{"formula": "CuYS2", "sg": "Pnma", "case": "(100) face, t_film = 19.9 Å", "xc": "r2SCAN meta-GGA", "EA [eV]": 3.6}
{"formula": "GaAl2N3", "sg": "P31m", "case": "(10-10) surface, 9.4 Å film", "xc": "DFT (PBEsol)", "EA [eV]": 3.3}
{"formula": "Cu2CrS4", "sg": "I-42m", "case": "sheet, 3 layers", "xc": "rVV10", "EA [eV]": 5.3}
{"formula": "CaPSe3", "sg": "P2_1/c", "case": "(100) face, t_film = 11.3 Å", "xc": "HSE06 hybrid DFT", "EA [eV]": 3.1}